r2SCAN predicts that Li5Sc3 [P4/mmm] has a largest site-resolved magnetic moment of 0.66 μB, a volume magnetization μ_0M of 0.00 T, an abs((N_↑ − N_↓)/(N_↑ + N_↓)) at E_F of 0.0 % and an energy of the lowest non-ferromagnetic order relative to the ferromagnetic state of -7.2 meV per magnetic atom. r2SCAN gives Fe3AlC [R-3m] a largest site-resolved magnetic moment of 2.13 μB, a volume magnetization μ_0M of 0.00 T, an abs((N_↑ − N_↓)/(N_↑ + N_↓)) at E_F of 0.0 % and an energy of the lowest non-ferromagnetic order relative to the ferromagnetic state of -82 meV per magnetic atom. r2SCAN predicts that LaY2PdAg2 [P4/mmm] (remark: the magnetic order is undecided) has a largest site-resolved magnetic moment of 0.14 μB, a volume magnetization μ_0M of 0.02 T, an abs((N_↑ − N_↓)/(N_↑ + N_↓)) at E_F of 9 % and an energy of the lowest non-ferromagnetic order relative to the ferromagnetic state of 0.0 meV per magnetic atom. r2SCAN predicts that PaP2S6 [R-3] (remark: the magnetic order is undecided) has a largest site-resolved magnetic moment of 0.96 μB, a volume magnetization μ_0M of 0.05 T and an energy of the lowest non-ferromagnetic order relative to the ferromagnetic state of 0.0 meV per magnetic atom. PBEsol gives TiIrSn4 [P4/nbm] (remark: the magnetic order is undecided) a largest site-resolved magnetic moment of 0.40 μB, a volume magnetization μ_0M of 0.05 T, an abs((N_↑ − N_↓)/(N_↑ + N_↓)) at E_F of 22 % and an energy of the lowest non-ferromagnetic order relative to the ferromagnetic state of 3 meV per magnetic atom. r²SCAN+rVV10 predicts that TiOF [P4/mmm] (remark: the magnetic order is undecided) has a largest site-resolved magnetic moment of 0.20 μB, a volume magnetization μ_0M of 0.00 T, an abs((N_↑ − N_↓)/(N_↑ + N_↓)) at E_F of 0.0 % and an energy of the lowest non-ferromagnetic order relative to the ferromagnetic state of -1 meV per magnetic atom. r2SCAN predicts that Zr6FeSb2 [P-62m] has a largest site-resolved magnetic moment of 2.03 μB, a volume magnetization μ_0M of 0.00 T, an abs((N_↑ − N_↓)/(N_↑ + N_↓)) at E_F of 0.0 % and an energy of the lowest non-ferromagnetic order relative to the ferromagnetic state of -5 meV per magnetic atom. r²SCAN+rVV10 predicts that Cs3Nb2Br9 [P63/mmc] has a largest site-resolved magnetic moment of 0.60 μB, a volume magnetization μ_0M of 0.00 T and an energy of the lowest non-ferromagnetic order relative to the ferromagnetic state of -7 meV per magnetic atom.